DFT results

TiAl2 (space group I41/amd), Sb substituting for Ti, 1 in 8 / MS-PBEl (remark: doubtful: it includes the strain energy of another functional's geometry) / energy of substitution 2.34 eV
Pd2Al (1 0 0) surface (space group Pnma), 10.8-Å-thick slab / WC / average DOS within approximately ±0.2 eV of the Fermi level 0.399 states/eV per atom
CsKNaP (space group P-3m1) / hybrid DFT (HSE06) / atomic volume 36.8 A^3/atom
aluminum orthovanadate (space group F-43m), vanadium-site titanium (Ti_V), 12.5% Ti substitution / DFT-PBEsol / total spin moment per cell 1 Bohr magnetons / largest atomic spin magnetic moment 0.150 Bohr magnetons
Ta2Nb2MoP5 (space group P-6m2), neutral tantalum self-interstitial (Ta_i), 30-atom supercell, referenced to the pure elements / DFT-PBEsol / ΔEf 7.17 eV
B5N4P (space group I-4) / r2SCAN+D4 / harmonic mean of the directional hole effective masses 0.544 m_0
Hf2PdNi3Al2 (11-20) surface (space group P3m1), 6.1-Å-thick slab / r2SCAN+rVV10 / average DOS within approximately ±0.2 eV of the Fermi level 0.800 states/eV per atom
Hf2Zr2SO5 (space group P1) / DFT (r2SCAN) / atomic volume 14.0 A^3/atom
CaGeP2O8 (space group C2/c), neutral phosphorus self-interstitial (P_i), simulation box of 48 atoms / DFT (r2SCAN) / total spin moment per cell 1 Bohr magnetons / largest atomic spin magnetic moment 0.250 Bohr magnetons
Ni3AuO (space group Pm-3m), Cl substituting for O, 1 in 7 / DFT (r2SCAN) / lattice parameter a 3.868 Å / mean dopant-site bond length (CN = 6) 2.072 Å / volumetric strain based on volume per atom 2.818 %
Ti2NbAl9 (0 0 1) surface (space group Immm), 17.2-Å-thick slab / DFT (r2SCAN) / γ_surf 1.97 J/m2
Pt2Al3, (11-20) surface slab, ca. 8 Å thick / HLE17 / workfunction 5.33 eV